First-principles data

tungsten dinitride in P-6m2, +2% strain along the [1-100] axis, no transverse cell relaxation / PBE / E_strain: 6.801 meV per atom / uniaxial tensile stress (negative in compression): 11.10 GPa
1T-HfSe2 in P-3m1, -0.8% uniaxial strain along [11-20] / PET-MAD-S 1.6+D3(BJ) (machine-learned potential) / E_strain: 0.583 meV per atom / uniaxial tensile stress (negative in compression): -0.923 GPa
cubic silver oxide in Pn-3m, +1.6% axial strain in the [110] direction / PET-OMat-S (machine-learned potential) / E_strain: -0.433 meV per atom / uniaxial tensile stress (negative in compression): -0.131 GPa
Ti2Zr2MoC5 in R3m, +3% biaxial strain in the (0001) plane / MACE-MPA-0 (machine-learned potential) / E_strain: 29.61 meV per atom / mean in-plane stress σ_∥ (positive = tensile): 13.62 GPa
ordered Ge0.5Si0.5O2 in Cmmm, [001], [010] shear strain component = +4.5% / PBE / E_strain: 8.324 meV per atom / shear component of the stress tensor: 6.675 GPa
SnSi5 in C2/m, -3% biaxial strain in the (100) plane / LDA / E_strain: 20.24 meV per atom / mean in-plane stress σ_∥ (positive = tensile): -4.700 GPa
InGa5AlSb7 in R3m, (10-10)-plane biaxial strain: +0.8% / PET-MAD-S 1.6 (machine-learned potential) / E_strain: 1.146 meV per atom / mean in-plane stress σ_∥ (positive = tensile): 0.754 GPa
PtNi2Cu4 in R3m, +2% uniaxial strain along [0001] / PET-OMat-S (machine-learned potential) / E_strain: 3.338 meV per atom / uniaxial tensile stress (negative in compression): 4.374 GPa
Al2TaNbS8 in C2, (001) biaxial strain, ε_∥ = +3%, ε_⊥ = 0 / PBEsol / E_strain: 5.239 meV per atom / mean in-plane stress σ_∥ (positive = tensile): 1.197 GPa
MgCdZn2O4 in P3m1, +2.25% biaxial strain in the (0001) plane, other dimensions held / PBE / E_strain: 9.340 meV per atom / mean in-plane stress σ_∥ (positive = tensile): 4.985 GPa
MgZn4O5 in I-4m2, -0.75% uniaxial strain along [001] / r²SCAN / E_strain: 0.124 meV per atom / uniaxial tensile stress (negative in compression): -0.396 GPa
gamma-Si3N4 in Fd-3m, +1.6% biaxial strain in the (110) plane / PET-OMAD-S (machine-learned potential) / E_strain: 9.814 meV per atom / mean in-plane stress σ_∥ (positive = tensile): 11.46 GPa
Al6P5N in P31m, +2.4% biaxial strain in the (0001) plane, other dimensions held / PBEsol / E_strain: 14.96 meV per atom / mean in-plane stress σ_∥ (positive = tensile): 5.235 GPa
RhPt2Pd2Au3 in P2/m, -2% biaxial strain in the (001) plane / PET-OMat-S (machine-learned potential) / E_strain: 11.07 meV per atom / mean in-plane stress σ_∥ (positive = tensile): -5.762 GPa
4H-germanium, (0001)-plane biaxial strain: +1.2% / RPBE / E_strain: 2.552 meV per atom / mean in-plane stress σ_∥ (positive = tensile): 1.554 GPa
Cs2InBiBrCl5 in I4mm, -1.5% axial strain in the [001] direction / PET-OMat-S (machine-learned potential) / E_strain: 0.697 meV per atom / uniaxial tensile stress (negative in compression): -0.399 GPa
TiCr3O6 in R3, +2% axial strain in the [1-100] direction / MACE-MPA-0 (machine-learned potential) / E_strain: 2.206 meV per atom / uniaxial tensile stress (negative in compression): 3.349 GPa
2H-SiC in P63mc, +1% biaxial strain in the (11-20) plane / MEAM (force field) / E_strain: 3.311 meV per atom / mean in-plane stress σ_∥ (positive = tensile): 5.059 GPa
InGaPSb in Pmm2, (001)-plane biaxial strain: +1% / LDA / E_strain: 1.467 meV per atom / mean in-plane stress σ_∥ (positive = tensile): 0.891 GPa
cesium nickel chloride in P63/mmc, +2.4% strain along the [0001] axis, no transverse cell relaxation / MACE-MPA-0+D3(BJ) (machine-learned potential) / E_strain: 2.521 meV per atom / uniaxial tensile stress (negative in compression): 1.248 GPa
Cd4SSe2Te in Pmm2, +2% uniaxial strain along [010], other dimensions held / optB88-vdW / E_strain: 2.606 meV per atom / uniaxial tensile stress (negative in compression): 1.355 GPa
Sc2InGaSe6 in R3, +2% biaxial strain in the (0001) plane / r²SCAN / E_strain: 7.001 meV per atom / mean in-plane stress σ_∥ (positive = tensile): 2.327 GPa
ordered MoS1.5Te0.5 in Imm2, -0.8% axial strain in the [100] direction / PET-MAD-S 1.6+D3(BJ) (machine-learned potential) / E_strain: 0.672 meV per atom / uniaxial tensile stress (negative in compression): -1.363 GPa
ScAu2FeO4 in C2/m, (001)-plane biaxial strain: +1% / SevenNet-0 (machine-learned potential) / E_strain: 1.484 meV per atom / mean in-plane stress σ_∥ (positive = tensile): 1.706 GPa
AuTeI in P21/c, (010)-plane biaxial strain: +1.5% / PBE+D3(BJ) / E_strain: 1.272 meV per atom / mean in-plane stress σ_∥ (positive = tensile): 0.438 GPa
CoFe in Amm2, (100)-plane biaxial strain: -2.4% / EAM (force field) / E_strain: 16.03 meV per atom / mean in-plane stress σ_∥ (positive = tensile): -9.982 GPa
ordered WSe0.5Te1.5, 2D sheet, uniaxial strain of +0.75% in the sheet plane, transverse to the shortest primitive vector / PET-OMat-S (machine-learned potential) / E_strain: 0.500 meV per atom / uniaxial membrane stress (negative in compression): 0.601 N/m
La4CuAlO8 in C2/m, (010)-plane biaxial strain: -2.4% / PBEsol / E_strain: 11.23 meV per atom / mean in-plane stress σ_∥ (positive = tensile): -5.515 GPa
InAlAsSb in P3m1, +1.5% biaxial strain in the (10-10) plane / PBE+rVV10L / E_strain: 3.934 meV per atom / mean in-plane stress σ_∥ (positive = tensile): 1.437 GPa
lithium antimonate in R-3, (11-20) biaxial strain, ε_∥ = -4.5%, ε_⊥ = 0 / PBE / E_strain: 28.37 meV per atom / mean in-plane stress σ_∥ (positive = tensile): -9.114 GPa
Pt2S2SeTe in Cm, -1% axial strain in the [100] direction / PET-OMat-S (machine-learned potential) (remark: doubtful: it relaxed to a cell whose proportions differ from the given one's by over 8%) / E_strain: 0.113 meV per atom / uniaxial tensile stress (negative in compression): -0.191 GPa
PbCd5S2Se4 in Cm, +1.5% strain along the [010] axis, no transverse cell relaxation / r²SCAN / E_strain: 1.139 meV per atom / uniaxial tensile stress (negative in compression): 1.047 GPa